Calculated properties

orthorhombic Ga2SiO5 (Pnma), at 6 GPa / GGA-PBEsol / volume: 10.9 Å³/atom